First-principles data

Crystal; Symmetry; System; Theory; Remark; Formation energy per atom [eV atom⁻¹]
rhombohedral Au5 Bi1; R32; -; PET-OMat-S (machine-learned potential); -; 0.03
NbWS2Se2; Cm; -; PET-OMAD-S (machine-learned potential); doubtful: it includes the strain energy of another functional's geometry; -0.89
monoclinic Ga3 In3 Se5 Te1; Cm; 2D sheet, 1 layer; r2SCAN+D3(BJ); -; -0.56
WSnSe4; P-6m2; -; rev-vdW-DF2; -; -0.23
CdIn2S4; Fd-3m; -; revTPSS; doubtful: it includes the strain energy of another functional's geometry; -0.61
rhombohedral Cd1 Mg4 Te8 Zn3; R3m; -; PET-OMat-S (machine-learned potential); -; -0.66
trigonal Al1 Cu2 Ga1 O4; P-3m1; -; SevenNet-l3i5 (machine-learned potential); -; -1.70
triclinic Cd1 Hg3 Te6 Zn2; P1; -; PET-MAD-S 1.6 (machine-learned potential); -; -0.40
cubic Al3 C4 Ga1 Li4; P-43m; -; r2SCAN+D3(BJ); -; -0.17
orthorhombic Ga4 Pt1; Ccce; -; DFT (LDA); doubtful: it includes the strain energy of another functional's geometry; -0.29
Pt8Si3Ge; I4/mmm; -; DFT-PBE; doubtful: it includes the strain energy of another functional's geometry; -0.54
B20 manganese monogermanide; -; -; MACE-MPA-0 (machine-learned potential); -; -0.16
monoclinic Se4 Sn1 Ta1; P2/m; 2D sheet, 1 layer; SevenNet-0 (machine-learned potential); doubtful: it includes the strain energy of another functional's geometry; -0.60
cubic N4 Nb1 Zr3; Pm-3m; -; SevenNet-0 (machine-learned potential); -; -1.52
ZrTiN; Cmmm; -; DFT-PBE; -; -1.27
trigonal Se1 Te2 Zn3; P3m1; -; DFT-r2SCAN; -; -0.63